| Compound | Symmetry | Case | Theory | Remark | Result |
|---|---|---|---|---|---|
| orthorhombic scandium(III) sulfide | Fddd, #70 | P-for-S substitution (PS), Wyck. 32h, x/a = 0.12, y/b = 0.37, z/c = 0.21 | r2SCAN with HSE06 band edges | further charges may be stable | FWHM at 300 K of the luminescence from electron capture by a centre of charge 0 0.39 eV |
| Ba2TiS4 | P21/m | Ta on Ti's site | r2SCAN+rVV10 with HSE06 band edges | further charges may be stable | PL band width W(300 K) for hole capture by the 0 state 0.38 eV |
| Mg2TeSe | I-42d | Se vacancy | r2SCAN+rVV10 with HSE06 band edges | further charges may be stable | FWHM at 300 K of the luminescence from electron capture by a centre of charge +2 0.54 eV |
| burpalite (Na2CaZrSi2O7F2) | - | Mg-for-Na substitution (MgNa), Wyckoff 4e, x = 0.11, y = 0.07, z = 0.12 | r2SCAN with HSE06 band edges | - | PL band width W(300 K) for hole capture by the 0 state 0.79 eV |
| B-tantalum pentoxide | C2/c, #15 | interstitial Al (Al_{i}) | r2SCAN with HSE06 band edges | further charges may be stable | PL band width W(300 K) for hole capture by the +2 state 0.64 eV |
| hexagonal Ba5Re3O15Cl | P63cm, #185 | interstitial Cl (Cl_{i}) | r2SCAN with HSE06 band edges | - | FWHM at 300 K of the luminescence from electron capture by a centre of charge 0 0.58 eV |
| antimonselite (antimony selenide) | - | antisite Sb on the Se sublattice (SbSe), direct coordinates 0.11 0.25 0.96, Wyckoff symbol 4c | r2SCAN+rVV10 with HSE06 band edges | The perfect crystal gains by a distortion that a defect or a carrier set off in another calculation, so it is probably unstable at 0 K, and these numbers are for the undistorted form | FWHM at 300 K of the luminescence from electron capture by a centre of charge 0 0.24 eV |
| monoclinic CsKZrS3 | C2/c, #15 | Al-for-Zr substitution (AlZr) | r2SCAN+rVV10 with HSE06 band edges | - | FWHM at 300 K of the luminescence from electron capture by a centre of charge 0 0.59 eV |